Computed values

Compound; Case; Functional; Remark; Bader charge of O (with the core hole, counting its charge) [e]
amorphous HfO2 surface at a coverage of 6.7 OH per nm²; "surface O atom (bonded to Hf, and to W of the adsorbate; 0.1 Å above the adsorbate-free surface's top heavy atom) beside reacted WCl6 (split into Cl5W (on Hf and O) and Cl (on Hf)), coverage 0.84 per nm²"; r²SCAN on r²SCAN+rVV10 geometries; "one small patch, and a learned potential made the glass; other products may be lower; less sure, as electrons probably drifted into a level that the hole pulls down"; -0.64